Computed values

When beta-KrF2 (pressure: 0.5 GPa) is calculated with BEEF-vdW, the V/N is 21.5 A^3/atom.
We ran DFT-HSE06 on InGa3P2Sb2 [P-4m2] and found that its calculated band-gap energy is 0.71 eV.
When Sr6Te2S3Se [C2] is calculated with optB88-vdW (remark: doubtful: it includes the strain energy of another functional's geometry), the heat of formation is -2.16 eV per atom.
We ran DFT (LDA) on Ge3SeTe2 [C2/c] (remark: doubtful: the gap is so narrow that the bands may be inverted) and found that its orientationally averaged effective hole mass (harmonic average) is 0.025 mₑ.
When Ti2VW [Fm-3m] is calculated with DFT-HSE06, the V/N is 15.9 A^3/atom.
When Cu2Al2S3Te [C2] is calculated with DFT-r2SCAN, the low-frequency dielectric constant is 8.8.
When LiSnP [P63mc] is calculated with DFT-PBEsol, the average DOS within approximately ±0.2 eV of the Fermi level is 0.306 states/eV per atom, the second-order elastic constant C11 is 75.52 GPa, the second-order elastic constant C12 is 85.59 GPa, the second-order elastic constant C13 is 1.64 GPa, the second-order elastic constant C33 is 67.89 GPa and the second-order elastic constant C44 is 8.70 GPa.
We ran PET-MAD-S 1.6+D3(BJ) (machine-learned potential) on Na3TlI4 [Cmmm] and found that its shear modulus (VRH average) is 8.65 GPa, its polycrystalline Young's modulus (Hill) is 22.50 GPa, its polycrystalline Poisson's ratio ν (Hill average) is 0.301, its longitudinal acoustic velocity (polycrystalline average) is 2.554 km s⁻¹, its vt (polycrystal) is 1.363 km s⁻¹ and its Debye temperature from elastic constants is 138.8 K.
We ran DFT-r2SCAN on Ba2Pt3Ga [Pmm2] and found that its Debye temperature from elastic constants is 173.2 K.
We ran BEEF-vdW on LiS8 [C2/m] and found that its average DOS within approximately ±0.2 eV of the Fermi level is 0.323 states/eV per atom.
We ran DFT-PBEsol on Zn2RhCu [P4mm] and found that its ρλ along the c-axis is 11.34 10⁻¹⁶ Ω m².
We ran DFT-PBEsol on VRuNiAu [Pmmm] (cell parameters taken from VRuPtAu) and found that its average DOS within approximately ±0.2 eV of the Fermi level is 0.877 states/eV per atom, its mean Fermi velocity ⟨vF⟩ is 2.366 10⁵ m/s, its spin polarisation near the Fermi level is 53.49 % and its largest local spin magnetic moment μ_spin is 0.647 μB.